Compound & Case & Method & Remark & C_Q(¹⁷O) [MHz] & Quadrupolar asymmetry parameter η$_Q$ \\
\hline
a-InGaZnO$_4$ cooled at a rate of 270 × 10¹² K/s & O atom (bonded to 1 In, 1 Ga and 2 Zn; to 2 In and 2 Zn without the defect; 1.84 Å from the defect) at an O vacancy holding one H (charge +1; as H on metal; the missing O was bonded to 1 In, 1 Ga and 2 Zn; nearest metals Ga at 1.9 Å, In at 2.2 Å, Zn at 2.3 Å, Zn at 2.5 Å and Zn at 3.6 Å) & r²SCAN & such values missed their lab check; a learned potential made the glass; includes a lasting rearrangement of the glass; the sign means little, as η is near 1 & -2.56 & 0.98 \\